Computed values

An As_Se center (site 1 of 3) in monoclinic beryllium zinc selenide Be₂ZnSe₃ (#9) (1 in 18) was studied in HSE06 (remark: doubtful: it includes the strain energy of another functional's geometry), where its substitution energy equals 2.53 eV.
The (110) facet of tetragonal CrMnAl₂ intermetallic (#99) (6.1 Å film) was studied in optB86b-vdW, where its WF equals 4.71 eV.
A Pdᵢ (q = 0) center in tetragonal Ca₂ZrPd₉ intermetallic (#123) (24-atom cell, from the pure elements) was studied in LDA (remark: doubtful: it includes the strain energy of another functional's geometry), where its ΔEf equals 0.91 eV.
Within r²SCAN, a Ba_Ca center in monoclinic strontium calcium gold nitride SrCaAuN (#11) (1 in 8) is found to have a substitution energy of 1.15 eV.
orthorhombic zirconium platinum nitride Zr₃PtN (110) (#63) (6.4 Å film) was studied in r²SCAN, where its E_surf equals 2.03 J/m².
Within PBEsol, hexagonal Sc₄InGeC₂ (112̄0) (#187) (8.2 Å film) is found to have a WF of 2.91 eV.
trigonal Ag₅Cu intermetallic (#164) was studied in optPBE-vdW (remark: doubtful: it includes the strain energy of another functional's geometry), where its enthalpy of formation equals 0.05 eV per atom.
A neutral Pt-on-Al antisite (site 2 of 2) in TaPt12Al3 (P4/mmm) (32-atom cell, from the pure elements) was studied in r²SCAN, where its ΔEf equals 3.08 eV.